Calculated properties

According to r2SCAN, NiAs2 (nickel diarsenide) (space group C2/c) (remark: doubtful: it includes the strain energy of another functional's geometry) has a ΔH_f of -0.18 eV atom⁻¹.